Simulation summary

| Compound | Space group | Theory | Remark | Photon energy at which the direct absorption coefficient reaches 1 μm⁻¹ [eV] | Calculated E_onset − Eg [eV] | Photon energy at which the direct absorption coefficient reaches 10 μm⁻¹ [eV] | Direct optical absorption coefficient α at λ = 589 nm [per μm] | Ideal solar cell efficiency for a 0.5 μm thick absorber with direct absorption only [%] |
|---|---|---|---|---|---|---|---|---|
| C₁₄H₁₀ClNO₂ | P1̄ | r2SCAN+rVV10 shifted to the HSE06 gap | - | 4.74 | 0.03 | 4.89 | 0.00 | 0.0 |
| BaV(AsO4)2 | C2/m | r2SCAN+U shifted to the HSE06 gap | - | 3.26 | 0.21 | 4.43 | 0.00 | 1.1 |
| LaCo3O6 | C2/m | r2SCAN+U shifted to the HSE06 gap | - | 4.17 | 0.06 | 4.42 | 0.00 | 0.0 |
| Y2BiF11 | Ibam | r2SCAN shifted to the HSE06 gap | - | 3.90 | 0.63 | 4.18 | 0.00 | 0.5 |
| C₁₂H₁₀N₂O₇S₂Zn₂ | P1̄ | r2SCAN+rVV10 shifted to the HSE06 gap | - | 3.43 | 0.10 | 4.15 | 0.00 | 1.3 |
| Ac₂O₂S | P3̄m1 | r2SCAN shifted to the HSE06 gap | - | 4.31 | 0.19 | 4.93 | 0.00 | 0.0 |
| SnMg₂Rb₃F₉ | P3̄m1 | r2SCAN shifted to the HSE06 gap | - | 5.65 | 0.06 | 5.65 | 0.00 | 0.0 |
| aubertite (CuAl(SO₄)₂Cl·14H₂O) | - | r2SCAN+rVV10 shifted to the HSE06 gap | - | 6.27 | 1.37 | 10.26 | 0.00 | 0.0 |
| Rb7DyFe6O2(PO4)8 | P-1 | r2SCAN+U shifted to the HSE06 gap | 4f levels left out | 3.89 | 0.16 | 3.95 | 0.00 | 0.2 |
| TiZr₄Pb₅O₁₅ | Cm | r2SCAN shifted to the HSE06 gap | - | 4.03 | 0.03 | 4.62 | 0.00 | 0.0 |
| K2CdP2O7 | C2/c | r2SCAN shifted to the HSE06 gap | - | 7.02 | 1.11 | 7.59 | 0.00 | 0.0 |
| PaNiKO₄ | Imma | r2SCAN+U shifted to the HSE06 gap | - | 4.70 | 0.15 | 5.03 | 0.00 | 0.0 |
| AgLi₂KI₄ | I4̄2m | r2SCAN+rVV10 shifted to the HSE06 gap | - | 4.31 | 0.12 | 4.97 | 0.00 | 0.0 |
| NiCeCl₆ | P3̄1m | r2SCAN+U+rVV10 shifted to the HSE06 gap | - | 3.01 | 0.14 | 3.13 | 0.00 | 4.5 |
| C₄H₉NO₃ | P2₁2₁2₁ | r2SCAN+rVV10 shifted to the HSE06 gap | - | 6.99 | 0.04 | 7.63 | 0.00 | 0.0 |
| Cu₂MgMn₄P₆O₂₄ | P1 | r2SCAN+U shifted to the HSE06 gap | - | 2.98 | 0.09 | 3.49 | 0.00 | 4.7 |
| C24H30Cl4N4O2 | P-1 | r2SCAN+rVV10 shifted to the HSE06 gap | - | 3.63 | 0.02 | 4.15 | 0.00 | 0.6 |
| Al₂FeSe₄ | I4̄ | r2SCAN shifted to the HSE06 gap | - | 3.02 | 0.14 | 4.43 | 0.00 | 2.9 |
| TiPaNaO₅ | C2/c | r2SCAN shifted to the HSE06 gap | - | 5.67 | 0.28 | 5.91 | 0.00 | 0.0 |
| C₁₆H₁₄OS | Pc | r2SCAN+rVV10 shifted to the HSE06 gap | - | 4.29 | 0.02 | 4.33 | 0.00 | 0.0 |
| ZnTl₃Rb₃F₈ | R3̄m | r2SCAN shifted to the HSE06 gap | - | 4.84 | 0.05 | 4.91 | 0.00 | 0.0 |
| HgTl₂Cl₂F₂ | I4/mmm | r2SCAN+rVV10 shifted to the HSE06 gap | - | 3.91 | 0.93 | 3.94 | 0.00 | 0.1 |
| MnB₂O₄ | C2/c | r2SCAN+U shifted to the HSE06 gap | - | 6.04 | 0.16 | 7.26 | 0.00 | 0.0 |
| Ti₂Al₅NaO₁₂ | Pbam | r2SCAN shifted to the HSE06 gap | - | 4.56 | 0.06 | 5.02 | 0.00 | 0.0 |